Calculated properties

Within r2SCAN, the complex formed by a substitutional Bi atom and Cl in an interstitial position in diamond cubic Si in Fd-3m (q = 0) (remark: such values missed their lab check; one k-point can split like atoms by about 0.3 eV; the frozen core may make Si's shifts 10 to 20% too large) is found to have a Si 2p XPS binding energy shift from the pristine host (initial-state approximation, one atom 2.6 Å away from the defect center) of -0.14 eV, an initial-state Si 2p core-level shift (CLS) in binding energy vs. pristine bulk, mean over 2 atoms 2.8 Å from the defect centre of -0.10 eV, a Si 2p XPS binding energy shift from the pristine host (initial-state approximation, one atom 3.2 Å away from the defect center) of 0.41 eV, a Si 2p XPS binding energy shift from the pristine host (initial-state approximation, one atom 3.9 Å away from the defect center) of 0.00 eV, an initial-state Si 2p core-level shift (CLS) in binding energy vs. pristine bulk, mean over 2 atoms 4.0 Å from the defect centre of 0.06 eV and an initial-state Si 2p core-level shift (CLS) in binding energy vs. pristine bulk, mean over 2 atoms 4.1 Å from the defect centre of 0.00 eV.